DFT results

Crystal	System	Theory	Remark	Result
HF/H3PO4-induced Si–N scission in Si(CH3)2(NH2)-NHSiH3 (a cluster mimicking SiCN) in aqueous medium	3 more waters included explicitly, 1 mol dm⁻³ etchant with its components already associated, proceeds associatively	PBE0-D3(BJ)/SMD//B3LYP-D4	this method missed its lab check; the change with temperature is unreliable; ωB97M-V's Si-N barriers are far below those from measured etch rates	log10 of the Eyring rate per bond in s⁻¹ (80 °C, 1 mol/L of preassociated etchant) 7.2; log10 of the Eyring rate per bond in s⁻¹ (160 °C, 1 mol/L of preassociated etchant) 8.2
H3PO4-mediated Ge–Si bond hydrolysis in GeH2(OH)–SiH3 (SiGe cluster model) in water	with 3 extra water molecules treated explicitly, 1 mol L⁻¹ etchant, direct pathway involving no adduct	ωB97M-V/C-PCM//B3LYP-D4	this method missed its lab check; the change with temperature is unreliable; ωB97M-V's barriers for Ge and SiGe are far above those from measured etch rates	log10 of the Eyring rate per bond in s⁻¹ (80 °C, 1 mol/L of etchant) -16.7; log10 of the Eyring rate per bond in s⁻¹ (160 °C, 1 mol/L of etchant) -13.2